First-principles data

According to vdW-DF-cx, IrLiS₂ (P6₃/mmc, #194) has a theoretical lowest direct bandgap of 0.865 eV.

According to PBEsol+SOC, Ga₂Co₃Mn (P2/m, #10) has a net spin moment of 0.76 μB per atom.

According to MACE-MPA-0 (machine-learned potential), FeRhCo4 (Amm2) has a lowest q = 0 optical phonon frequency ν_opt (minus sign if imaginary) of 129.3 1/cm.

At the r²SCAN level, LaN (I4̄3m, #217) shows a ρ_calc of 4.458 g/cm³, an average nearest-neighbour interatomic distance of 2.403 Å, a cell parameter a of 7.695 Å and an average N-site bond length (4 nearest neighbors) of 2.430 Å. Experiment gives LaN (Fm-3m) a density of 6.85 g/cm³.

According to HISS, Rh₃Ir₅ (P4/mmm, #123) has a volume per atom of 13.6 A^3/atom.

At the r2SCAN+SOC level, Au₂Pt₃ (P3̄m1, #164) shows a volume per atom of 16.1 A^3/atom.

According to MACE-MPA-0 (machine-learned potential), Cd₄BeS₅ (I4̄, #82) has a Voigt–Reuss–Hill shear modulus of 20.98 GPa, a Hill-averaged Young's modulus of 55.83 GPa, a c11 of 77.14 GPa, a c12 of 39.33 GPa, a c13 of 46.69 GPa and a c33 of 74.11 GPa.

According to r2SCANh, CdZn5Te6 (P3m1) (on the lattice of MgZn5Te6) has a theoretical lowest direct bandgap of 2.046 eV.

At the TASK level, AlAuS₂ (C2/c, #15) shows a hole effective mass (harmonic mean over directions) of 0.484 m_e.

At the r²SCAN level, Ag₂Pt₃PdS₆ (C2/m, #12) shows a maximum zone-centre phonon frequency ω_max of the modelled cell of 357.7 1/cm and a Pd₂AgS₃–Pt₂AgS₃ mixing energy (P3̄m1 endmembers as reference) of -4.525 meV per atom.

According to AK13, Ca4Po3Te (Pm-3m) has a theoretical band gap of 2.66 eV.

At the PBEsol level, Sc₂N (P6₃mc, #186) (+3.6% biaxial strain parallel to (112̄0)) (remark: without LO-TO splitting) shows a highest phonon wavenumber at q = 0 (without LO–TO splitting) of 466 1/cm.

At the PBEsol level, BeSr₂P₂ (Cmc2₁, #36) shows a lowest q = 0 optical phonon frequency ν_opt (minus sign if imaginary) of 77.06 1/cm.

According to PBEsol, Cd₃BeTeS₃ (R3m, #160) has a c33 of 106.3 GPa, a c44 of 19.74 GPa, a Poisson's ratio (Voigt–Reuss–Hill average) of 0.339, a speed of sound (longitudinal, polycrystalline) of 4.229 km/s, an aggregate shear-wave velocity VS of 2.085 km/s and a Debye temperature from elastic wave velocities of 242.8 K.

According to PBEsol+SOC, Nb₂CrCN₂ (Immm, #71) has a density of states within about 0.4 eV of the Fermi energy of 0.478 states/eV per atom, a maximum spin magnetic moment on a single atom of 2.234 μ_B and a largest magnitude of the atomic orbital moment μL of 0.016 μ_B.

At the PBEsol level, Pb₄S₃Se (Pmmn, #59) shows a formation energy per atom of -0.43 eV atom⁻¹.

According to PBEsol, NaK₃Se₂ (P4̄m2, #115) has a volume per atom of 34.3 A^3/atom.

At the r²SCAN level, Zn₄TeS₃ (P6₃mc, #186) shows a volume per atom of 21.6 A^3/atom.

According to PBEsol, ZnLiCsO₂ (I4̄m2, #119) has a theoretical band gap of 2.53 eV.

According to MACE-MPA-0 (machine-learned potential), Sn6Si3Ge (R3m) (+1% uniaxial strain along [11-20]) (remark: without LO-TO splitting) has a highest phonon wavenumber at q = 0 (without LO–TO splitting) of 299 1/cm.

According to SCAN, ZnCd₂Se₃ (Cc, #9) (remark: doubtful: it includes the strain energy of another functional's geometry) has a formation energy per atom of -0.72 eV atom⁻¹.

At the GAM level, CoHf₄Si (I422, #97) shows a volume per atom of 18.0 A^3/atom.

According to SG4, CaRbSbI₆ (P312, #149) has a me* of 1.42 m_e.

At the r²SCAN level, Ag₃Si₂ (R3̄m, #166) (lattice fixed to that of Cu₃Si₂) (remark: without LO-TO splitting) shows a highest phonon wavenumber at q = 0 (without LO–TO splitting) of 490 1/cm.